Within PBEsol, a (100) film of BaAuNiSn2 (about 9 Å thick (on the ordered crystal's own axes), with In for the outermost Sn) is found to have a mean distance to the nearest neighbour of 2.749 Å, a height between the outermost atoms of 7.420 Å and a distance from a replaced site to the nearest atom of the rest of the film of 2.596 Å.
the (100) tetragonal BaMn2PAs surface (I4mm, tetragonal) (film thickness 5.7 Å) was studied in PBEsol, where its mean distance to the nearest neighbour equals 2.449 Å, its distance between the film's outermost nuclei equals 4.075 Å and its shortest distance between two atoms equals 2.216 Å.
the (100) tetragonal SnHg3Se4 surface (I-42m, tetragonal) (film thickness 12.5 Å) was studied in r2SCAN, where its mean distance to the nearest neighbour equals 2.563 Å, its distance between the film's outermost nuclei equals 11.85 Å and its shortest distance between two atoms equals 2.463 Å.
the (110) tetragonal Y5PdAl4 surface (P4/mmm, tetragonal) (film thickness 10.0 Å) was studied in r2SCAN, where its mean distance to the nearest neighbour equals 3.032 Å, its distance between the film's outermost nuclei equals 8.135 Å and its shortest distance between two atoms equals 2.813 Å.
The (110) surface of Al2GeS (I-42d) (3.9 Å film) was studied in r2SCAN, where its mean distance to the nearest neighbour equals 2.342 Å, its distance between the film's outermost nuclei equals 3.086 Å and its shortest distance between two atoms equals 2.269 Å.
Within PBEsol, the (100) orthorhombic Tb2Co2Al surface (Immm, orthorhombic) (film thickness 6.0 Å) is found to have a mean distance to the nearest neighbour of 2.488 Å, a distance between the film's outermost nuclei of 4.290 Å and a shortest distance between two atoms of 2.277 Å.
Within r2SCAN, the (11-20) hexagonal MgAlB4 surface (P6/mmm, hexagonal) (film thickness 7.6 Å) is found to have a mean distance to the nearest neighbour of 1.921 Å, a distance between the film's outermost nuclei of 6.379 Å and a shortest distance between two atoms of 1.627 Å.
Within r2SCAN, the (100) tetragonal Hf4AlP surface (I422, tetragonal) (film thickness 6.5 Å) is found to have a mean distance to the nearest neighbour of 2.654 Å, a distance between the film's outermost nuclei of 4.901 Å and a shortest distance between two atoms of 2.618 Å.
Within HSE06, the (010) surface of Rb2CdZn2S4 (C2/m) (7.7 Å film) is found to have a mean distance to the nearest neighbour of 2.505 Å, a distance between the film's outermost nuclei of 6.666 Å and a shortest distance between two atoms of 2.175 Å.
the (110) cubic CuPtSb surface (F-43m, cubic) (film thickness 10.7 Å) was studied in r2SCAN, where its mean distance to the nearest neighbour equals 2.584 Å, its distance between the film's outermost nuclei equals 9.031 Å and its shortest distance between two atoms equals 2.552 Å.
The (101) surface of Ca5Ag4Zn (P4/mmm) (14.3 Å film) was studied in r2SCAN, where its mean distance to the nearest neighbour equals 3.079 Å, its distance between the film's outermost nuclei equals 13.74 Å and its shortest distance between two atoms equals 2.934 Å.
the (100) tetragonal LiSr2RuO6 surface (I4/m, tetragonal) (film thickness 10.9 Å) was studied in r2SCAN, where its mean distance to the nearest neighbour equals 1.996 Å, its distance between the film's outermost nuclei equals 10.25 Å and its shortest distance between two atoms equals 1.765 Å.
Within r2SCAN, the (100) tetragonal Ag3Te surface (I4/mmm, tetragonal) (film thickness 10.7 Å) is found to have a mean distance to the nearest neighbour of 2.803 Å, a distance between the film's outermost nuclei of 9.458 Å and a shortest distance between two atoms of 2.700 Å.
Within r2SCAN+rVV10, a 2D sheet of trigonal HfSnPtS6 (P312, trigonal) (thickness of 2 layers) is found to have a mean distance to the nearest neighbour of 2.440 Å, a height between the outermost atoms of 8.836 Å and a mean spacing of the layers of 6.001 Å.
the (010) monoclinic Zn4SSe3 surface (Cm, monoclinic) (film thickness 5.9 Å) was studied in HSE06, where its mean distance to the nearest neighbour equals 2.359 Å, its distance between the film's outermost nuclei equals 4.316 Å and its shortest distance between two atoms equals 2.271 Å.
The (11-20) surface of MgCd2Zn2Se5 (R3m) (4.1 Å film) was studied in HSE06, where its mean distance to the nearest neighbour equals 2.464 Å, its distance between the film's outermost nuclei equals 2.721 Å and its shortest distance between two atoms equals 2.379 Å.